Calculated properties

- monoclinic TlSmW2O8 [C2/c]: r²SCAN vibrational free energy (50 K) 65 meV/atom, vibrational free energy (100 K) 62 meV/atom, vibrational free energy (200 K) 50 meV/atom, vibrational free energy (298 K) 29 meV/atom, vibrational free energy (600 K) -69 meV/atom, vibrational free energy (1000 K) -255 meV/atom
- MnMoO3(SeO3)·H2O [P-1]: r2SCAN+U vibrational free energy (50 K) 109 meV/atom, vibrational free energy (100 K) 107 meV/atom, vibrational free energy (200 K) 97 meV/atom, vibrational free energy (298 K) 81 meV/atom, vibrational free energy (600 K) -1 meV/atom, vibrational free energy (1000 K) -160 meV/atom